{"compound": "4H-SiC(0001) with a full monolayer of hydrogen atop the surface silicon atoms", "system": "Cl atom (in ClMoO2; bonded to Mo) of the adsorbed product of the step Si-H* + MoO2Cl2 → Si-MoO2Cl* + HCl, surface concentration Γ = 1.02 nm⁻²", "method": "PBEsol ΔSCF on r2SCAN+rVV10 geometries", "remark": "not checked against measurements; the product may have lower forms", "EB(Cl 2p3/2) − EB(Cl 2p3/2, Cl bonded to Mo in MoO2Cl2 gas) [eV]": -2.08}